Simulation summary

MoOF4 adsorbed on Mo(110) precovered with 3.6 C2H5 per nm², 1.12 nm² cell / optB88-vdW//rev-vdW-DF2 (remark: the same calculation in rev-vdW-DF2 missed its lab check on clean surfaces; the layer rearranges into a higher form than its reference, and a lower one may exist; it may split as it lands) / energy of adsorption (negative = exothermic): -3.72 eV / change in adsorption energy relative to the clean surface (positive = weaker binding): -0.02 eV
Si₃H₈ adsorbed on the Si-terminated TaSi₂(10-12) surface precovered with 11.8 Si atoms/nm², slab cell with a surface area of 1.53 nm² / r2SCAN+rVV10//rev-vdW-DF2 (remark: the same calculation in rev-vdW-DF2 missed its lab check on clean surfaces) / energy of adsorption (negative = exothermic): -0.61 eV
adsorbed (CH3)3Ga on a bare GaSb(110) surface, non-dissociative adsorption, θ = 0.63 nm⁻² / ωB97M-V//r2SCAN+rVV10 (remark: the same calculation in r2SCAN+rVV10 missed its lab check; at best metastable, as a reacted form is lower in r2SCAN+rVV10) / adsorption energy, defined as E(adsorbate/surface) − E(surface) − E(free adsorbate): -0.86 eV
IrCl(CO)3 adsorbed on Si-terminated IrSi(011) (axes b < a < c) precovered with 7.6 CH3 per nm², slab cell with a surface area of 1.57 nm² / r2SCAN+rVV10//rev-vdW-DF2 (remark: the same calculation in rev-vdW-DF2 missed its lab check on clean surfaces; an adsorbed state may be short-lived) / energy of adsorption (negative = exothermic): -0.58 eV